First-principles data

antimonselite (Sb$_{2}$Se$_{3}$), uniaxial strain ∥ [001]: +2% | r2SCAN+D3(BJ) | theoretical smallest direct gap: 1.246 eV; vs experimental value: unstrained Sb2Se3 (orthorhombic, Pnma): smallest direct gap 1.17 eV (298 K)